{"formula": "Ba4Zr3O10", "sg": "No. 139", "xc": "rigid-ion Morse (force field)", "bulk modulus [GPa]": 142}
{"formula": "NbIrSi", "sg": "No. 216", "case": "in the unit cell of NbIrGe", "xc": "PET-OMat-S (machine-learned potential)", "bulk modulus [GPa]": 188}
{"formula": "Ta2Pt", "sg": "No. 140", "xc": "EAM (force field)", "bulk modulus [GPa]": 195}
{"formula": "KNiO6I", "sg": "No. 149", "xc": "PBEsol", "bulk modulus [GPa]": 59}
{"formula": "IrCu", "sg": "No. 141", "xc": "PBEsol", "bulk modulus [GPa]": 271}
{"formula": "TiNb6Ge", "sg": "Amm2", "xc": "MACE-MPA-0 (machine-learned potential)", "bulk modulus [GPa]": 170}
{"formula": "V2CS", "sg": "No. 194", "xc": "HSE06", "bulk modulus [GPa]": 215}
{"formula": "MoNi7", "sg": "No. 187", "xc": "HISS", "bulk modulus [GPa]": 244}
{"formula": "Ni5Al3", "sg": "No. 156", "xc": "EAM (force field)", "remark": "doubtful: it relaxed to a cell whose proportions differ from the given one's by over 8%", "bulk modulus [GPa]": 83}
{"formula": "InCoGaF6", "sg": "No. 5", "xc": "HSE06", "bulk modulus [GPa]": 36}
{"formula": "Li2CdGeS3Se", "sg": "No. 8", "xc": "r2SCAN", "bulk modulus [GPa]": 43}
{"formula": "In6Te2Se3S", "sg": "No. 156", "xc": "rev-vdW-DF2", "bulk modulus [GPa]": 25}